Calculations on copper(II) tantalate in P-1, #2 with r2SCAN meta-GGA yield a √⟨u_a²⟩ of Cu at 298 K of 0.115 angstrom, a u_rms(Cu) along b at 298 K of 0.070 angstrom, an rms vibrational amplitude of copper in the c direction at 298 K of 0.067 angstrom, a √⟨u_a²⟩ of Ta at 298 K of 0.055 angstrom, a u_rms(Ta) along b at 298 K of 0.059 angstrom and an rms vibrational amplitude of tantalum in the c direction at 298 K of 0.066 angstrom.